crystal	case	theory	remark	¹⁷O quadrupole coupling constant (C_Q) [MHz]	EFG asymmetry parameter η
amorphous InGaZnO4	O atom (bonded to 1 In, 1 Ga and 2 Zn; 3.73 Å from the defect) at interstitial H (charge -1; as a hydroxyl; nearest metals Zn at 2.2 Å, Zn at 2.3 Å, Ga at 2.4 Å, In at 2.7 Å and In at 3.0 Å)	r²SCAN	such values missed their lab check; a learned potential made the glass; it may ionize in a larger cell; metals trap two of the electrons, and in HSE06 such forms are almost never as stable as charge +1; includes a lasting rearrangement of the glass	2.73	0.37